hexagonal La2O3, nitrogen replacing oxygen (N_O), N↑ − N↓ equivalent to 1 μB at q = +2 and 0 μB at q = +1; r2SCAN (remark: one charge is never the lowest (negative U); such values missed their lab check); free-to-bound emission linewidth at 0 K (electron capture in charge state +2) 0.47 eV
bond-breaking step N2O* → NO* + nitrogen adatom on molybdenum (110) with a preadsorbed N(CH3)2 density of 4.5 nm⁻², supercell area of 1.12 nm²; RPBE//rev-vdW-DF2 (remark: the layer rearranges into a higher form than its reference, and a lower one may exist; no saddle, as the path falls straight to the products); highest energy on the proposed pathway, referenced to products adsorbed on separate slabs 2.22 eV
polar orthorhombic HfO2 (space group #29), carbon replacing oxygen next to fluorine replacing oxygen (C_O–F_O), charge +2, spin 1/2, on the O site with 3 Hf at a mean 2.10 Å and the O site with 3 Hf at a mean 2.10 Å, about C1 symmetry, nucleus: Hf with 6 O at 2.04 to 2.26 Å and 1 C at 2.47 Å, 2.47 Å from the atom with the most spin; HSE06 (remark: the electron may be partly the host's own; the isotropic part lacks core polarization); ¹⁷⁷Hf A-tensor eigenvalue of smallest magnitude 93.4 MHz; intermediate-magnitude principal value of the ¹⁷⁷Hf hyperfine tensor 94.3 MHz; principal component of A(¹⁷⁷Hf) with the largest absolute value 120 MHz
a-InGaO (In:Ga = 2:1), In atom (with a share of the trapped electrons; neighbours O at 2.07, 2.12 and 2.22 Å; nearest metal In at 2.86 Å; 3.28 Å from the defect) at interstitial H (charge -1; as a hydroxyl; nearest metals In at 2.6 Å, In at 2.6 Å, In at 2.8 Å, In at 2.9 Å and In at 3.3 Å); r2SCAN (remark: such values missed their lab check, which had only other elements; a learned potential made the glass; metals trap two of the electrons, and in HSE06 such forms are almost never as stable as charge +1); ¹¹⁵In quadrupolar coupling constant C_Q 230 MHz; ηQ 0.76
α-cristobalite SiO2(101) with 4.9 single silanols per nm², band of the Si-O stretch of OH bonded to Si (mixed with the motion of the slab's own bonds; the lower in wavenumber of 2 such; 2 modes per cell) at the reacting site after the step O-H* + SiMe3(OMe) → O-SiMe2(OMe)* + CH4, 1.6 nm² cell; r2SCAN+rVV10 (remark: not checked against measurements; the product may have lower forms); integrated IR absorption intensity per cell, polarised along the surface normal 210 km/mol
H-terminated Si(100)-(2×1) (initially one H per dimer atom) with 3.4 H atoms per nm² replaced by I, recoil ejection of I from the surface, outermost I atom with 1 I-Si bond to the surface, recoil along the outward surface normal, 1.18 nm² cell, 0 K; r2SCAN (remark: Bader's method divides the host's own bonds unreliably); mean Bader charge on the bonded Si neighbors before the kick 0.38 e
wurtzite AlN (space group P63mc), Ta on Al's site, net spin 1 μB at charge +1 and 2 μB at charge 0; HISS (remark: the carrier changes its orbital on the way; such barriers missed their lab check, and real ones can be far lower); classical barrier to electron trapping by the defect in charge state +1, from configuration-coordinate curves 0.60 eV; Marcus activation energy for electron capture by the defect in charge state +1 0.48 eV
bond cleavage in CH3OH* to yield CH3O* and H* on Ir(211) with an acetylacetonate adlayer of 1.6 ligands nm⁻², 1.82 nm² cell, acac: acetylacetonate; harmonic transition-state theory on RPBE//rev-vdW-DF2 (remark: the layer has a lower arrangement that the search missed; the barrier may be too high, as the path starts above the reactants' lowest state; the search may have missed a lower arrangement of the layer; any barrier to entering the layer is left out); log10(reaction probability per collision from the gas) at 300 °C, site blocking by the layer ignored -5.6
single Zn adatom at a type-A step edge (square microfacet) of Ru(0001); transition-state theory on r2SCAN+rVV10 with PBEsol's prefactor (remark: this method missed its lab check on barriers; the slab's magnetism may be an artefact); Γ_edge per path for hops along the step foot at 25 °C 26000 s⁻¹; Γ_edge per path for hops along the step foot at 100 °C 1.2e+06 s⁻¹; Γ_edge per path for hops along the step foot at 250 °C 9e+07 s⁻¹; Γ_edge per path for hops along the step foot at 400 °C 1e+09 s⁻¹
CuAl2 (space group #140), vacancy-mediated migration of scandium, substitutional on the Al site, paired with V_Al; RPBE on r2SCAN geometries (remark: not checked against measurements; an upper bound; activation energies built on it missed their lab check); in-plane migration barrier, (110) plane 1.61 eV; upper bound on the migration barrier for three-dimensional diffusion 2.14 eV; energy of the highest solute–vacancy exchange transition state above the lowest-energy solute–vacancy pair 1.42 eV
pristine Co(0001), Si atom (in C3H9Si; bonded to 3 C, and to 3 Co of the surface) of the adsorbed product of the step SiHMe3 → SiMe3* + H*, areal coverage of 1.19 per square nanometer; PBEsol ΔSCF on r2SCAN+rVV10 geometries (remark: its lab check passed, but had no case like this; the product may have lower forms); Si 2p3/2 binding energy (referenced to the Fermi level, calibrated to one measured line) 99.52 eV
ScSi(010) slab containing one Sc_Si antisite defect 2.1 Å from its Sc-terminated surface, b > a > c, Sc off-site after relaxation; rev-vdW-DF2 (remark: this method missed its lab check on pure metals; a host atom moved far off its site; reference state: run without spin, though it may be magnetic); energy of the impurity at this site relative to the same kind of site 5.4 Å deep (negative means more stable here) -0.21 eV
GaAs (space group #216), As-site Sb in the core of the 90° As-core Shockley partial, Burgers vector 1/6⟨112⟩, line along ⟨110⟩, glide plane (111), core structure: glide set, with the double-period reconstruction, one defect per 16.0 Å of line; dielectric-dependent r2SCAN hybrid on r2SCAN geometries (remark: the same calculation in r2SCAN missed its lab check in Si); binding energy to the dislocation in charge state 0 (positive = attractive) 0.35 eV
4H-SiC (space group #186), silicon-on-carbon antisite next to vanadium replacing silicon, 4H polytype, charge +2, spin 1/2, on the hexagonal site of C and the hexagonal site of Si, about Cs symmetry, nucleus: C with 4 Si at 1.89 to 1.95 Å and 1 V at 2.14 Å, 2.14 Å from the atom with the most spin, mean of 2 alike; r2SCAN on HSE06 geometries; Voronoi spin population of the atom 0.035 electrons
pristine GaN(10-10), Ga atom (in CH3Ga; bonded to C, and to 2 N and Ga of the surface) of reacted GaMe3 (split into CH3Ga (on Ga and N) and 2 × CH3 (on Ga)), areal coverage of 1.01 per square nanometer; HSE06 ΔSCF on r2SCAN+rVV10 geometries (remark: its lab check passed, but had no case like this; its calibration, in a metal, may not carry over; other products may be lower); EB(Ga 2p3/2) (adsorbate-free surface E_vac = 0, calibrated to one experimental line) 1123.16 eV
reaction Ru(Me-amd)2(CO)2* → Ru(CH3NC(CH3)NCH2)(Me-amd)(CO)2* + H* on Al-terminated RuAl(100) precovered with 1.9 Me-amd per nm², 1.61 nm² cell, Me-amd: N,N'-dimethylacetamidinate; harmonic transition-state theory on RPBE//rev-vdW-DF2 (remark: may be too fast, as any rise to the separated fragments isn't counted; the reactant is unbound in this method, so this means little); log10 of the forward rate constant in s⁻¹ at 200 °C 1.9; log10 of the forward rate constant in s⁻¹ at 300 °C 3.9; log10 of the forward rate constant in s⁻¹ at 400 °C 5.3